First-principles data

Task: estimate the r2SCAN result for the (101) facet of alpha-Tb2S3.
Answer: surface energy σ 0.7 J m⁻²

Q: What does r2SCAN give for a H_i center in cubic Mg2Sn?
A: The excess volume of the cell with one added H atom over the pristine cell is 10.8 Å³ and the difference in total cell magnetic moment (with minus without one interstitial H atom) is 0.00 Bohr magnetons.

Q: What does HSE06 give for niningerite (MgS)?
A: The computed min. direct gap is 4.89 eV.

Task: estimate the r2SCAN result for the (31-1) facet of IrGa (C2/m).
Answer: surface energy σ 1.5 J m⁻²

Q: What does r²SCAN+rVV10 give for Ti2ON2 (P1)?
A: The K0 is 237 GPa.

Q: What does r2SCAN give for CaLu3BiSi3O13 (P-3)?
A: The K0 is 143 GPa.

Q: What does r2SCAN give for the (101) facet of TaCoB (Pnma)?
A: The surface energy σ is 3.2 J m⁻².

Task: estimate the r2SCAN result for ScW2Mo (P3m1).
Answer: formation energy per atom 0.1 eV atom⁻¹

Task: estimate the r2SCAN result for Ta3Pd5Te2 (Amm2).
Answer: total magnetic moment per atom 0.0 μB/atom

Task: estimate the r2SCAN result for the (100) facet of trirutile MgSb2O6.
Answer: surface energy σ 1.5 J m⁻²

Q: What does r2SCAN give for SrZr4CN4 (R-3m)?
A: The density ρ is 6.54 g/cm³, the E_hull (compound itself excluded from the hull) is 0 meV/atom, the energy of cohesion is 6.76 eV atom⁻¹ and the density of states at the Fermi energy is 0.21 per eV per atom.

Q: What does r2SCAN give for RbPbBiTeO6 (Pmn21)?
A: The formation energy per atom is -1.4 eV atom⁻¹.